DFT results

| compound | case | method | remark | result |
|---|---|---|---|---|
| an isolated pair of neutral Na and Sr atoms | lowest electronic state found, relative to the separate atoms | scalar-relativistic PBE0 | not checked against measurements | interaction energy at a separation of 0.5 Å 880.4 eV; interaction energy at a separation of 0.6 Å 510.4 eV; interaction energy at a separation of 0.7 Å 299.5 eV; interaction energy at a separation of 0.8 Å 185.3 eV; interaction energy at a separation of 0.9 Å 121.3 eV; interaction energy at a separation of 1 Å 83.36 eV |
| isolated neutral Rh–Cd diatomic system | pair energy minus the sum of the isolated-atom energies, lowest state found | scalar-relativistic LDA | not checked against measurements | interaction energy at a separation of 2.4 Å -1.685 eV |
| isolated neutral Zr–Bi diatomic system | pair energy minus the sum of the isolated-atom energies, lowest state found | scalar-relativistic LDA | not checked against measurements | interaction energy at a separation of 0.35 Å 11090.8 eV; interaction energy at a separation of 0.4 Å 7632.5 eV; interaction energy at a separation of 0.45 Å 5345.0 eV; interaction energy at a separation of 0.5 Å 3834.2 eV; interaction energy at a separation of 0.6 Å 2122.0 eV; interaction energy at a separation of 0.7 Å 1247.1 eV |
| isolated neutral N–Si diatomic system | pair energy minus the sum of the isolated-atom energies, lowest state found | scalar-relativistic Hartree-Fock | not checked against measurements; the basis may hold a barely bound electron too tightly | interaction energy at a separation of 0.15 Å 3894.2 eV |
| an isolated pair of neutral Cr and Ag atoms | lowest electronic state found, relative to the separate atoms | scalar-relativistic MP2 | not checked against measurements; less sure, as one determinant describes the pair poorly | interaction energy at a separation of 1.8 Å 3.459 eV |
| an isolated pair of neutral Si and Pt atoms | lowest electronic state found, relative to the separate atoms | scalar-relativistic PBE0 | not checked against measurements; lacks spin-orbit coupling, which matters here | interaction energy at a separation of 0.9 Å 194.4 eV; interaction energy at a separation of 1 Å 120.0 eV; interaction energy at a separation of 1.1 Å 73.48 eV; interaction energy at a separation of 1.2 Å 44.29 eV; interaction energy at a separation of 1.3 Å 25.51 eV; interaction energy at a separation of 1.4 Å 13.56 eV |
| isolated neutral K–Cu diatomic system | pair energy minus the sum of the isolated-atom energies, lowest state found | scalar-relativistic LDA | not checked against measurements | interaction energy at a separation of 1.1 Å 43.87 eV; interaction energy at a separation of 1.2 Å 27.41 eV; interaction energy at a separation of 1.3 Å 16.81 eV; interaction energy at a separation of 1.4 Å 10.09 eV; interaction energy at a separation of 1.5 Å 5.850 eV; interaction energy at a separation of 1.6 Å 3.176 eV |
| isolated neutral He–Rh diatomic system | pair energy minus the sum of the isolated-atom energies, lowest state found | scalar-relativistic r²SCAN | not checked against measurements | interaction energy at a separation of 0.7 Å 65.79 eV; interaction energy at a separation of 0.8 Å 39.42 eV; interaction energy at a separation of 0.9 Å 23.87 eV; interaction energy at a separation of 1 Å 14.43 eV; interaction energy at a separation of 1.1 Å 8.619 eV; interaction energy at a separation of 1.2 Å 5.100 eV |
| isolated neutral C–Mo diatomic system | pair energy minus the sum of the isolated-atom energies, lowest state found | scalar-relativistic Hartree-Fock | not checked against measurements | interaction energy at a separation of 0.9 Å 61.72 eV; interaction energy at a separation of 1 Å 35.11 eV; interaction energy at a separation of 1.1 Å 19.30 eV; interaction energy at a separation of 1.2 Å 10.18 eV; interaction energy at a separation of 1.3 Å 4.986 eV; interaction energy at a separation of 1.4 Å 2.150 eV |
| isolated neutral Mg–Fe diatomic system | pair energy minus the sum of the isolated-atom energies, lowest state found | scalar-relativistic r²SCAN | not checked against measurements | interaction energy at a separation of 0.15 Å 10629.3 eV; interaction energy at a separation of 0.2 Å 6057.1 eV; interaction energy at a separation of 0.25 Å 3831.4 eV; interaction energy at a separation of 0.3 Å 2584.1 eV; interaction energy at a separation of 0.35 Å 1741.2 eV; interaction energy at a separation of 0.4 Å 1202.4 eV |
| isolated neutral Ti–Br diatomic system | pair energy minus the sum of the isolated-atom energies, lowest state found | scalar-relativistic PBE0 | not checked against measurements | interaction energy at a separation of 0.25 Å 8266.5 eV; interaction energy at a separation of 0.3 Å 5396.8 eV; interaction energy at a separation of 0.35 Å 3738.0 eV; interaction energy at a separation of 0.4 Å 2611.3 eV; interaction energy at a separation of 0.45 Å 1826.0 eV; interaction energy at a separation of 0.5 Å 1315.5 eV |
| isolated neutral Be–Cu diatomic system | pair energy minus the sum of the isolated-atom energies, lowest state found | scalar-relativistic ωB97M-V | not checked against measurements | interaction energy at a separation of 0.1 Å 8267.2 eV; interaction energy at a separation of 0.125 Å 5765.3 eV; interaction energy at a separation of 0.15 Å 4201.2 eV; interaction energy at a separation of 0.2 Å 2402.9 eV; interaction energy at a separation of 0.25 Å 1472.5 eV; interaction energy at a separation of 0.3 Å 957.4 eV |
| isolated neutral He–Sr diatomic system | pair energy minus the sum of the isolated-atom energies, lowest state found | scalar-relativistic Hartree-Fock | not checked against measurements | interaction energy at a separation of 0.3 Å 686.1 eV; interaction energy at a separation of 0.35 Å 498.5 eV; interaction energy at a separation of 0.4 Å 371.5 eV; interaction energy at a separation of 0.45 Å 279.6 eV; interaction energy at a separation of 0.5 Å 212.2 eV; interaction energy at a separation of 0.6 Å 126.6 eV |
| an isolated pair of neutral Br and Au atoms | lowest electronic state found, relative to the separate atoms | scalar-relativistic MP2 | not checked against measurements | interaction energy at a separation of 1.3 Å 54.33 eV; interaction energy at a separation of 1.4 Å 33.43 eV; interaction energy at a separation of 1.5 Å 19.97 eV; interaction energy at a separation of 1.6 Å 11.25 eV; interaction energy at a separation of 1.8 Å 2.040 eV; interaction energy at a separation of 2 Å -1.529 eV |
| isolated neutral Be–Fe diatomic system | pair energy minus the sum of the isolated-atom energies, lowest state found | scalar-relativistic ωB97M-V | not checked against measurements | interaction energy at a separation of 1.4 Å 2.829 eV; interaction energy at a separation of 1.5 Å 1.846 eV; interaction energy at a separation of 1.6 Å 1.432 eV; interaction energy at a separation of 1.8 Å 0.322 eV; interaction energy at a separation of 2 Å -0.055 eV |
| isolated neutral Kr–Os diatomic system | pair energy minus the sum of the isolated-atom energies, lowest state found | scalar-relativistic CCSD(T) | not checked against measurements; lacks spin-orbit coupling, which matters here | interaction energy at a separation of 1.8 Å 7.844 eV; interaction energy at a separation of 2.2 Å 1.963 eV; interaction energy at a separation of 2.4 Å 1.035 eV; interaction energy at a separation of 2.6 Å 0.595 eV; interaction energy at a separation of 2.8 Å 0.361 eV; interaction energy at a separation of 3 Å 0.217 eV |